With HSEsol, we obtain for Ta4Ru2NiPdSn4 (#82) an effective mass of electrons of 0.54 m_e.

Calculations on ordered Cd0.6Zn0.4S0.2Se0.8 (#160) with HSE06 yield a theoretical electronic band gap of 1.66 eV.

Calculations on AlBNAs (#156) (same cell size and shape as AlBNP) with LDA yield a DOS within ~0.4 eV of EF of 0.162 states/eV per atom.

Calculations on Sc2H2IBr3 (P3m1) with HSE06+D3 (remark: doubtful: two programs disagree under rev-vdW-DF2) yield a direction-averaged hole mass mh (harmonic mean) of 1.015 m_e.

With PBEsol, we obtain for Ag2HgSiSe4 (#121) a ΔHf of -0.21 eV/atom.

Calculations on InAl3As2Bi2 (P3m1) with PET-MAD-S 1.6 (machine-learned potential) yield a ΔHf of -0.20 eV/atom.

With PBEsol, we obtain for Sr2Ag2MgO2Se2 (#139) an elastic Debye temperature θD of 332.6 K.

With HSE06, we obtain for Ga2Al5As2Sb5 (#160) a theoretical electronic band gap of 0.94 eV.